| Formula | Symmetry | Theory | Zn-site bond length averaged over the 4 nearest neighbours [angstrom] |
|---|---|---|---|
| Zn4Hg2Se4TeS | Cm | r²SCAN | 2.493 |
| ZnSbO2F | P21/m | rVV10 | 2.052 |
| Zn₂As₃Br | C2/c, No. 15 | r²SCAN | 2.504 |
| ZnCd₅S₄Se₂ | Cm, No. 8 | r²SCAN | 2.443 |
| KAgZnS₂ | P2/c, No. 13 | r²SCAN | 2.374 |
| BeZn₄Se₂Te₃ | Cm, No. 8 | HSE | 2.574 |
| ZnHg₂TeSSe | P2₁, No. 4 | GGA-PBEsol | 2.464 |
| Zn₂Ge₂P₃Sb | C2, No. 5 | r²SCAN | 2.431 |